First-principles data

PBEsol run on Cu2InGaO4 (P-6m2) finished: B_0 = 146 GPa
MACE-MPA-0 (machine-learned potential) run on ordered MgSe₀.₅Te₀.₅ (P4/mmm) finished: B_0 = 51 GPa
HSE06 run on NiV₅ (Cmmm) finished: B_0 = 210 GPa
PBEsol run on AlGa₂NAs₂ (I4̄m2) finished: B_0 = 91 GPa
MACE-MPA-0 (machine-learned potential) run on Ag2FeVS4 (Amm2) (remark: not the ground state; doubtful) finished: B_0 = 51 GPa
PBEsol run on GaRh₂Ti (I4/mmm) finished: B_0 = 221 GPa
SevenNet-l3i5+D3(BJ) (machine-learned potential) run on ordered InBr₂.₅Cl₀.₅ (P1) finished: B_0 = 14 GPa
SevenNet-l3i5 (machine-learned potential) run on ZnCo₂Ge₂ (P3̄m1) finished: B_0 = 131 GPa
HSE06 run on Ge₂Sn₂Si₃C (Amm2) finished: B_0 = 82 GPa
rVV10 run on AlPSiS (P3m1) finished: B_0 = 39 GPa
HSE06 run on ZnCuAgGeTe₄ (I4̄) finished: B_0 = 47 GPa
PBEsol run on MoGaO4 (Cmmm) finished: B_0 = 229 GPa
SevenNet-0+D3(BJ) (machine-learned potential) run on Cs3RbCa4As2Sb2 (I4mm) finished: B_0 = 18 GPa
MACE-MPA-0+D3(BJ) (machine-learned potential) run on Zn₃Cd₂MgS₆ (Cm) finished: B_0 = 67 GPa
HSE06 run on ZnAuTiSi (Pmmm) finished: B_0 = 138 GPa
PET-MAD-S 1.6+D3(BJ) (machine-learned potential) run on Cu₂TeI₆ (R3̄) finished: B_0 = 17 GPa
MACE-MPA-0 (machine-learned potential) run on SrSnHgO2Br2 (Cm) finished: B_0 = 31 GPa
MACE-MPA-0 (machine-learned potential) run on Ti₂NAs (R3m) finished: B_0 = 201 GPa
PBEsol run on MgGaIrCa (R3m) finished: B_0 = 56 GPa
PET-MAD-S 1.6 (machine-learned potential) run on ordered Mg₀.₂₅Hg₀.₇₅S₀.₅Te₀.₅ (R3m) finished: B_0 = 43 GPa
PET-OMat-S (machine-learned potential) run on Zn₂PdNiAs₂ (P4̄m2) finished: B_0 = 103 GPa
PBEsol run on Zn₃LiBa₄Ge₄ (I4̄2m) finished: B_0 = 32 GPa
PET-OMAD-S (machine-learned potential) run on MoHfSi (Fmmm) finished: B_0 = 174 GPa
SevenNet-l3i5 (machine-learned potential) run on InV₃ (Cmmm) (remark: doubtful: the cell is unstable against strain in DFT) finished: B_0 = 168 GPa
PBEsol run on LuLaS₃ (Cmcm) finished: B_0 = 81 GPa
PBEsol run on AgAu₃La₂ (Pmm2) finished: B_0 = 79 GPa
Stillinger-Weber (force field) run on HgZn2SeTe2 (Imm2) finished: B_0 = 54 GPa
PBEsol run on Al5N2AsSb2 (Cm) finished: B_0 = 83 GPa
SevenNet-0 (machine-learned potential) run on GaInMg₅ (P4/mmm) finished: B_0 = 38 GPa
MACE-MPA-0 (machine-learned potential) run on PbSn3TeSe3 (Amm2) finished: B_0 = 34 GPa
Stillinger-Weber (force field) run on ordered Cd₀.₂₅Hg₀.₅Zn₀.₂₅Te₀.₂₅S₀.₇₅ (Amm2) finished: B_0 = 65 GPa
PET-OMAD-S (machine-learned potential) run on ZrGe₂O₆ (P3̄1m) finished: B_0 = 220 GPa